DFT results

When the (001) facet of Y3In5 in Cmcm (terminated by In over 2 Y and, on the other side, terminated by YIn3 over In) is calculated with r²SCAN, the γ_avg is 1.03 J/m^2 and the mean tensile surface stress averaged over in-plane directions is 1.2 N/m.
We ran r²SCAN on the (100) surface of Tb4FeGa12 in Im-3m (ending in Ga over Tb4Ga2 and, on the other side, ending in FeGa8 over Ga) and found that its γ_avg is 1.19 J/m^2 and its mean tensile surface stress averaged over in-plane directions is 0.8 N/m.